Computed values

Q: What does PBEsol give for HfZrTi4N6 (C2/m) (+2.4% uniaxial strain along [001])?
A: The volume is 10 Å3/atom.

Task: estimate the optB88-vdW result for MnFeCoGa (F$\bar{4}$3m).
Answer: volume 11 Å3/atom

Task: estimate the PBE result for TiTa2Ni3 (P-3).
Answer: volume 14 Å3/atom

Q: What does PET-OMAD-S (machine-learned potential) give for CdMg$_{3}$Se$_{2}$Te$_{2}$ (Pm)?
A: The volume is 30 Å3/atom.

Task: estimate the LDA result for zinc-blende GaSb (F-43m).
Answer: volume 28 Å3/atom

Task: estimate the r2SCAN result for ZrSiCSn (Pmm2).
Answer: volume 19 Å3/atom

Q: What does GFN1-xTB (tight binding) give for Ti$_{5}$C$_{2}$N$_{3}$ (I4/mmm) (+0.5% biaxial strain in the (110) plane)?
A: The volume is 10 Å3/atom.

Task: estimate the PET-OMat-S (machine-learned potential) result for zinc-blende GaBi.
Answer: volume 34 Å3/atom

Q: What does PET-MAD-S 1.6 (machine-learned potential) give for MgZnO$_{2}$ (Pmc2$_{1}$)?
A: The volume is 12 Å3/atom.

Task: estimate the PBE result for LuMnSi$_{3}$ (P6$_{3}$/mmc).
Answer: volume 16 Å3/atom

Q: What does PBE give for Li$_{2}$TaNbS$_{6}$ (R3) (-2% biaxial strain in the (0001) plane)?
A: The volume is 19 Å3/atom.

Q: What does SevenNet-0 (machine-learned potential) give for In$_{2}$BAs$_{3}$ (P3m1)?
A: The volume is 24 Å3/atom.